DFT results

Zn₂Ag₂La₃Si₄ in Immm, no. 71 by r²SCAN -> formation energy from the elements -0.61 eV atom⁻¹
C12H12Br3N2Sb in P-1 by r2SCAN+rVV10 -> formation energy from the elements -0.13 eV atom⁻¹
ScMn₂Na₃Se₆ in C2/m, no. 12 by r²SCAN -> formation energy from the elements -1.27 eV atom⁻¹
Al₂AgCu in P4/mmm, no. 123 by r²SCAN -> formation energy from the elements -0.07 eV atom⁻¹